MS0 predicts that the (100) surface of ScZr2Ni2 (P4/mbm) (3.6 Å film) has a work function of 3.4 eV. HSEsol gives a Mn2Ga2Si(0001) slab (P-3m1) (10.0 Å film) (remark: doubtful) a work function of 5.0 eV.